DFT (PBEsol) run on rhombohedral RbK2LuBr6 (R3) finished: volume per atom = 38.1 Å3/atom
PET-OMat-S (machine-learned potential) run on rhombohedral ordered SnS1.75Te0.25 (R3m) finished: volume per atom = 25.5 Å3/atom